DFT results

| Crystal | Symmetry | System | Theory | Remark | Result |
|---|---|---|---|---|---|
| In₂Ga₄SeS₅ | Cm | - | r2SCAN+D3(BJ) | - | formation energy -0.74 eV/atom |
| Be₃Cd₃SeTe₅ | P3m1 | - | PBEsol | - | elastic constant C13 30.75 GPa; elastic constant C33 114.6 GPa; elastic constant C44 16.95 GPa; Poisson's ratio (Hill average) 0.311; longitudinal speed of sound in a polycrystal 3.744 km/s; transverse speed of sound in a polycrystal 1.960 km/s |
| C₁₈H₁₆N₄O₂ | P1̄ | at 2 GPa | optB86b-vdW | doubtful | hole mass (harmonic mean over directions) 3.575 m_e |
| BeGePSb | Cc | - | HSE06 | - | bulk modulus 74 GPa |
| magnesium aluminium oxide spinel | Fd3̄m | -1.5% biaxial strain in the (110) plane, other dimensions held | PBEsol | - | calculated band gap 5.44 eV |
| TiPtPb | F4̄3m | - | DD-RSH-CAM | - | calculated band gap 0.86 eV |
| MnCu₄Hg₅ | P4/mmm | +2.4% biaxial strain in the (001) plane | PBEsol | - | magnetic moment 0.37 μB/atom |
| RuNi2Pt2Pd | P4/mmm | - | PBEsol | - | elastic constant C13 203.4 GPa; elastic constant C33 313.9 GPa; elastic constant C44 148.2 GPa; largest spin moment on one atom 0.557 μB; Poisson's ratio (Hill average) 0.304; longitudinal speed of sound in a polycrystal 5.201 km/s |